{"compound": "MoNi₃Ge₂Si₂", "space_group": "Pm, #6", "method": "PBEsol", "mean distance between the molybdenum site and the 10 closest atoms [Å]": 2.634}
{"compound": "NbTiSi₄", "space_group": "C2/m, #12", "system": "constrained to the ZrTiSi₄ lattice", "method": "PBE", "density of states within about 0.4 eV of the Fermi energy [states/eV per atom]": 0.421}
{"compound": "LiC", "space_group": "Immm, #71", "system": "biaxial ε_∥ = +2%, (010) plane", "method": "GLLB-SC", "remark": "doubtful: the differences between the cells may be largely numerical noise or rounding", "electron effective mass [m_e]": 0.73}
{"compound": "ScYN2", "space_group": "R-3m", "method": "PET-MAD-S 1.6 (machine-learned potential)", "E_f [eV per atom]": -2.05}
{"compound": "Sc3RhCo2Sn3", "space_group": "P-62m", "method": "PBE", "highest spin moment of any atom [μB]": 0.570}
{"compound": "PdPt", "space_group": "R-3m", "system": "on the lattice of PdNi", "method": "LDA", "average nearest-neighbor distance [Å]": 2.560, "mean distance between the platinum site and the 12 closest atoms [Å]": 2.593}
{"compound": "lutetium disilicide", "space_group": "P6/mmm, #191", "system": "under biaxial strain of +1.5% in the (0001) plane, other dimensions fixed", "method": "PBE", "calculated band-gap energy [eV]": 0.00}
{"compound": "NaScPBr", "space_group": "R3m", "method": "PBE", "E_f [eV per atom]": -1.28}
{"compound": "LiErSe₂", "space_group": "R3̄m, #166", "method": "PBEsol", "remark": "doubtful", "density of states within about 0.2 eV of the Fermi energy [states/eV per atom]": 0.960, "DOS spin polarization near E_F [%]": -77.85}
{"compound": "SbTaO₄", "space_group": "Cmmm, #65", "method": "PBE", "m_h* (harmonic average over directions) [m_e]": 1.449}
{"compound": "ZrSnSe₄", "space_group": "P4̄m2, #115", "method": "PET-OMat-S (machine-learned potential)", "lowest zone-centre optic mode frequency (negative when imaginary) [1/cm]": 46.34}
{"compound": "GeSi₃C₃Sn", "space_group": "P3m1, #156", "system": "+1% uniaxial strain parallel to [11̄00]", "method": "MACE-MPA-0 (machine-learned potential)", "remark": "doubtful: it relaxed to a cell whose proportions differ from the given one's by over 8%", "atomic volume [Å³ per atom]": 14.3}
{"compound": "Li₂PbSi", "space_group": "P6₃/mmc, #194", "system": "P = 1 GPa", "method": "PBE", "atomic volume [Å³ per atom]": 21.8}
{"compound": "Y₂SnTiO₆", "space_group": "R32, #155", "method": "PBEsol", "E_f [eV per atom]": -2.71}
{"compound": "TaSiC₂", "space_group": "P3m1, #156", "method": "PET-OMAD-S (machine-learned potential)", "elastic modulus C44 [GPa]": 50.68, "ν (Hill average)": 0.316, "v_L (polycrystal) [km/s]": 6.379, "transverse sound velocity v_t of the polycrystalline aggregate [km/s]": 3.309, "θ_D from the mean sound velocity [K]": 479.2}
{"compound": "B1 calcium telluride", "system": "+2% uniaxial strain parallel to [001]", "method": "r2SCAN", "remark": "without LO-TO splitting", "highest-frequency Γ mode without LO–TO splitting [1/cm]": 163}